amorphous HfO₂ surface with an OH density of 6.7 nm⁻², reaction O-[C6H12BO2]* + HfCl4 → O-HfCl3* + [C6H12BO2]Cl at a full inhibitor layer of pinacolborane (bound by HBpin + H* → BC6H12O2* + H2; 3.3 per nm²), less one molecule per cell,, surface cell area 1.19 nm² / r2SCAN+rVV10 (remark: one patch of a glass that a learned potential made) / Bader charge of the reacting O atom at the transition state -1.28 e / Bader charge of the reacting B atom at the transition state 2.32 e / Bader charge of the reacting Hf atom at the transition state 2.56 e / Bader charge of the reacting Cl atom at the transition state -0.71 e